Simulation summary

Ge1 O6 Si1 Zr1 (space group P2)
functional: rigid-ion Morse (force field)
remark: doubtful: the cell and its end members may not have kept one structure
energy relative to the composition-weighted average of ZrSi₂O₆ and ZrGe₂O₆ in their C222 forms: 3.11 meV per atom